Within ωB97M-V//r2SCAN+rVV10, the ligand transfer F* + Si(CH3)3(NMe2) → NMe2* + SiF(CH3)3, which hands NMe2 to a top Hf atom (originally bonded to 5 F and 1 O) on amorphous-phase HfO₂, θ(F) = 6.7 nm⁻² (cell area 1.19 nm²) (remark: not checked against measurements; one patch of a glass that a learned potential made; the surface is metastable, as it has a lower form) is found to have an adsorption energy before reaction (negative if bound) of -1.26 eV, a reaction energy (from the separated reactants to the adsorbed products, before desorption) of -0.51 eV and a reaction energy (from the separated reactants to the separated products, in the surface's lowest form found) of -0.33 eV.
BH₃* + F* -> BH₂* + HF* on Ir (111) was studied in r2SCAN+rVV10//rev-vdW-DF2 (remark: not checked against measurements), where its reaction energy (each species adsorbed separately) equals 0.21 eV.
Within ωB97M-V//ωB97X-D3(BJ), the TiCl₃⁺ + NCO dissociation channel of isolated TiCl₃(NCO)⁺ (remark: not checked against measurements) is found to have a dissociation energy at 0 K of 2.00 eV.
the gas-phase reaction Ti(OMe)4(OH2) → Ti(OMe)4 + H2O was studied in PBE0-D3(BJ) (remark: not checked against measurements), where its bond dissociation enthalpy at 298 K equals 30.5 kJ/mol and its reaction entropy at 298 K and 1 bar equals 155 J/(mol K).